Computed values

[PBEsol on HSE06 geometries] diamond-cubic Ge [Fd-3m], Bi on Ge's site next to P on Ge's site, at the measured lattice, charge +1, spin 1/2, about Cs symmetry, nucleus: Ge with 4 Ge at 2.44 to 2.45 Å, 5.95 Å from the atom with the most spin, mean of 2 alike (remark: this charge is never the stable one; the isotropic part lacks core polarization): isotropic component of the germanium-73 hyperfine tensor = -15.4 MHz, ⁷³Ge axial hyperfine parameter b (defined by A∥ = a + 2b) = -0.30 MHz
[DFT-PBEsol] hydroxylated monoclinic HfO2(-111) with terminal and bridging OH densities of 2.3 and 2.3 nm⁻² respectively, band of the Hf-O stretch of OH bonded to two Hf (mixed with the antisymmetric Hf-O stretch of O bonded to four Hf; antisymmetric Hf-O stretch of O bonded to C and two Hf; one mode per cell) at the reacting site after the step O-H* + Hf(OMe)4 → O-Hf(OMe)3* + MeOH, cell covering 1.3 square nanometres (remark: such values missed their lab check in r2SCAN+rVV10; the product may have lower forms; less sure, as it couples to atoms that were held): wave number (harmonic) = 496 cm-1
[optB88-vdW//rev-vdW-DF2] SiH2I2 on the Si-terminated (10-12) surface of TaSi2 precovered with 9.2 Cl/nm², 1.53 nm² of surface per periodic cell (remark: the same calculation in rev-vdW-DF2 missed its lab check on clean surfaces; the surface itself rearranges; the layer rearranges into a lower form than its reference; it may split as it lands; an adsorbed state may be short-lived; may include a further rebuilding of the surface; the layer is metastable; it binds differently on the clean surface): adsorption energy difference from the bare surface (positive if weaker) = 0.66 eV
[optB88-vdW//rev-vdW-DF2] Si2Cl6* → SiCl2SiCl3* + Cl* on Si-terminated IrSi(011) (b < a < c) with 10.2 P nm⁻² preadsorbed, 1.57 nm² of surface per periodic cell (remark: the same calculation in rev-vdW-DF2 missed its lab check on clean surfaces' barriers; the saddle has no imaginary mode on a rigid slab; DFT didn't follow the whole path; it binds differently on the clean surface): difference in gas-referenced transition-state energy between the covered and clean surfaces (covered − clean) = -0.07 eV
[r2SCAN+rVV10] Al- and Ta-codoped o-HfO2 (Pca2₁), Al at 6.25% and Ta at 6.25% of the cation sublattice, film orientation (001), biaxial strain -2%, one Hf28Al2Ta2O64 SQS, switching path: uniform, via Pbcm, oxygen through the cation planes (remark: not checked against measurements): activation barrier for ferroelectric switching = 142.1 meV per formula unit, energy of the switched state referenced to the as-built state, dopants staying on the same sites = 0.5 meV per formula unit, ½ΔP on switching, c-axis component = 71.3 μC/cm2
[PBE0-D3(BJ)//ωB97X-D3(BJ)] gaseous ScPhCl2, name: dichloro(phenyl)scandium (remark: not checked against measurements; an electronic state is unsure): vertical ionization potential = 9.42 eV
[binary-encounter-Bethe (BEB) theory on G0W0 levels//ωB97X-D3(BJ)] gaseous HN3, name: hydrazoic acid (remark: not checked against measurements): total ionization cross section at an incident electron energy of 12 eV = 0.104 Å², total ionization cross section at an incident electron energy of 15 eV = 0.531 Å², total ionization cross section at an incident electron energy of 20 eV = 1.40 Å², total ionization cross section at an incident electron energy of 30 eV = 3.03 Å², total ionization cross section at an incident electron energy of 50 eV = 4.62 Å², total ionization cross section at an incident electron energy of 70 eV = 5.13 Å²
[TASK] C on O's site with added H near the interface of amorphous Al2O3 on amorphous InGaZn4O7, 1.9 Å into the amorphous InGaZn4O7 from interface 1 (remark: one site in one model; the glass itself may hold the carrier; the passivant doesn't stay bonded at the defect; includes a wider rearrangement of the stack; an unsure charge correction; the same calculation in HSE06 missed its lab check): ε(+7/0) − E_VBM, a-InGaZn4O7 = 1.41 eV
[transition-state theory on r2SCAN+rVV10] adsorbate-free Ta(110), reaction NH2* → NH* + H* (ligand's decomposition on a metal; following NH3 → NH2* + H), cell cross-section 1.23 nm² parallel to the surface (remark: not checked against measurements): common logarithm of the reaction rate constant over the barrier (s⁻¹) at T = 100 °C = 11.5, common logarithm of the reaction rate constant over the barrier (s⁻¹) at T = 200 °C = 11.7, common logarithm of the reaction rate constant over the barrier (s⁻¹) at T = 300 °C = 11.7, common logarithm of the reaction rate constant over the barrier (s⁻¹) at T = 400 °C = 11.8
[r2SCAN+rVV10] β-Si3N4(0001) with 6.0 NH2 and 6.0 NH per nm², band of the twist of NH2 bonded to Hf and Si (mixed with the rock of NH2 bonded to Hf and Si; the 3rd highest in wavenumber of 3 such; one mode per cell) at the reacting site after the step N-H* + HfBr4 → N-HfBr3* + HBr, 1.5 nm² cell (remark: the product may have lower forms; less sure, as it couples to atoms that were held): contribution of the assigned motion to the band = 40 %
[LAK ΔSCF on r2SCAN geometries] a-InGaO (In:Ga = 1:1), O atom (neighbours Ga at 1.85 Å (which has 4 O), Ga at 1.88 Å (5 O), In at 2.21 Å (5 O); 3.9 Å from the defect) at an O vacancy (charge +2; the missing O was bonded to 2 In and 1 Ga; nearest metals In at 2.1 Å, In at 2.7 Å, Ga at 3.0 Å, Ga at 3.0 Å and Ga at 3.2 Å) (remark: not checked against measurements; a learned potential made the glass; includes a lasting rearrangement of the glass; without the cell's charged background, about 0.2 eV higher per unit of positive charge): XPS chemical shift ΔE_b of the O 1s level relative to its mean in the defect-free film = 0.01 eV
[ωB97M-V with measured sublimation enthalpies] reaction Pt(acac)2(g) → Pt(s) + 3 C2H2(g) + 4 CO(g) + 4 H2(g), acac: acetylacetonate (remark: this method missed its lab check): enthalpy change of the reaction at 298 K = 9.09 eV
[DFT (r2SCAN)] cubic In2O3, (V(In)–Mg(In)) defect complex, 6-fold O-coordinated In site (mean distance 2.18 Å) and 6-fold O-coordinated In site (mean distance 2.19 Å), total magnetic moment 3 μB for q = +1 and 2 μB for q = 0 (remark: the same atoms are lower as another defect; such values missed their lab check): full width at half maximum of the emission band at 0 K for electron capture at charge +1 = 0.34 eV
[DFT-PBEsol] Mg- and Nb-codoped o-Hf0.5Zr0.5O2 (Pca2₁), Mg at 6.25% and Nb at 12.5% of the cation sublattice, cell and ions relaxed to zero stress, single Hf13Zr13Nb4Mg2O64 SQS cell: mean static k value at fixed strain = 26.2, static k value along the long a-axis at fixed strain = 23.1, static relative permittivity ε_r along the b axis at constant strain = 28.6, ε_c at fixed strain (static, polar axis) = 27.0
[DFT (r2SCAN)] Ru [P63/mmc], Cl-F pair (Cl off-centre on a vacant Ru site and F off-centre on a vacant Ru site), 96-site supercell, 2.94 Å apart, on lattice sites 3.79 Å apart, sharing no host neighbours, Cl beside 3 Ru, F beside 3 Ru (remark: this method missed its lab check on indium's pairs in Cu and Ag; may include binding to the vacancies beside the guests): binding energy (positive for attraction) = 0.257 eV
[PBEsol (partly with r2SCAN force constants) + T-matrix and Boltzmann transport] 4H-SiC, As(i) defect, 4H, q = 0, 1 unpaired electron, 1×10²⁰ cm⁻³, averaged over crystal directions (remark: the same calculation in r2SCAN missed its lab check; leaves out scattering by the defect's spin or reorientation; from a small supercell, whose images affect the defect strongly; rough, as a distortion around the defect is nearly unstable): 200 K lattice thermal conductivity = 197 W/mK, 400 K lattice thermal conductivity = 96.7 W/mK, 600 K lattice thermal conductivity = 68.8 W/mK